Within EAM (force field), eta2-CuAl [#12] (+3% uniaxial strain along [001]) is found to have a strain energy Es of 4.635 meV per atom and a uniaxial tensile stress (negative in compression) of 3.738 GPa.
Ga4InAs2Sb3 [#160] (+3% biaxial strain in the (0001) plane) was studied in PET-OMat-S (machine-learned potential), where its strain energy Es equals 16.23 meV per atom and its mean in-plane stress (negative in compression) equals 2.849 GPa.
An atomically thin sheet of ReMoS4 (+0.5% uniaxial strain in its plane, at right angles to a shortest lattice vector) was studied in PET-OMAD-S (machine-learned potential), where its strain energy Es equals 0.226 meV per atom and its uniaxial stress (tension positive) equals 0.512 N/m.
NiFeMn [#107] (+2.25% uniaxial strain along [001]) was studied in PET-OMat-S (machine-learned potential) (remark: not the ground state), where its strain energy Es equals 2.755 meV per atom and its uniaxial tensile stress (negative in compression) equals 3.817 GPa.
D022 Ni3V (+1% uniaxial strain along [001]) was studied in MEAM (force field), where its strain energy Es equals 0.986 meV per atom and its uniaxial tensile stress (negative in compression) equals 2.717 GPa.
Within GFN1-xTB (tight binding), Al2GaP2As [#44] (+3% shear strain between [001] and [100]) is found to have a strain energy Es of 2.847 meV per atom and a τ_shear of 1.393 GPa.
Within PBEsol, InGaP2 [P3m1] (+2.4% biaxial strain in the (0001) plane) is found to have a strain energy Es of 11.99 meV per atom and a mean in-plane stress (negative in compression) of 3.474 GPa.
Within PET-MAD-S 1.6 (machine-learned potential), ordered Zr0.25Ti0.75Si [#6] (-1% biaxial strain in the (001) plane) is found to have a strain energy Es of 2.728 meV per atom and a mean in-plane stress (negative in compression) of -2.832 GPa.
Within BKS (force field), stishovite (SiO2) [P42/mnm] (+0.75% shear strain between [110] and [001]) is found to have a strain energy Es of 0.368 meV per atom and a τ_shear of 2.062 GPa.
Within PET-OMat-S (machine-learned potential), ordered W0.75Mo0.25O3 [#107] (-0.75% biaxial strain in the (100) plane) is found to have a strain energy Es of 2.434 meV per atom and a mean in-plane stress (negative in compression) of -3.732 GPa.
Within PW91, LaAgO2 [P-6m2] (-4.5% biaxial strain in the (0001) plane, other dimensions held) (remark: doubtful: it includes the strain energy of another functional's geometry) is found to have a strain energy Es of 48.79 meV per atom.
Within MACE-MPA-0 (machine-learned potential), an atomically thin sheet of gallium monotelluride (-1.2% biaxial strain in its plane) is found to have a strain energy Es of 2.368 meV per atom and an average in-plane stress (tensile positive) of -0.873 N/m.